DFT results

DFT-HSE06 run on Ca8Gd15AuO32 (C2/m) (remark: the magnetic order is undecided) finished: magnetic moment = 0.12 μB/atom
DFT-r2SCAN run on Sc2InB3 (P-3m1) finished: magnetic moment = 0.00 μB/atom
r²SCAN+rVV10 run on CeNi3 (Pmma) finished: magnetic moment = 0.00 μB/atom
r²SCAN+rVV10 run on IrP3O9 (P-6c2) finished: magnetic moment = 0.00 μB/atom
DFT-r2SCAN run on ZrVSi (Pnma) finished: magnetic moment = 0.00 μB/atom
DFT-r2SCAN run on MnFeSi (Pnma) finished: magnetic moment = 1.68 μB/atom
r²SCAN+rVV10 run on HfS2 (hafnium disulphide) (Pnma) finished: magnetic moment = 0.00 μB/atom
DFT-r2SCAN run on Li3Ca2PN4 (P21) finished: magnetic moment = 0.00 μB/atom
DFT-r2SCAN run on ZnHfZrN3 (R3m) (remark: the magnetic order is undecided) finished: magnetic moment = 0.14 μB/atom
DFT-HSE06 run on ordered BeSe0.25S0.75 (P63mc) finished: magnetic moment = 0.00 μB/atom
r²SCAN+U run on PdCr2O6 (Cmmm) (remark: the magnetic order is undecided) finished: magnetic moment = 0.44 μB/atom
DFT-r2SCAN run on SrLaSc3RuSn2 (P4mm) (remark: the magnetic order is undecided) finished: magnetic moment = 0.10 μB/atom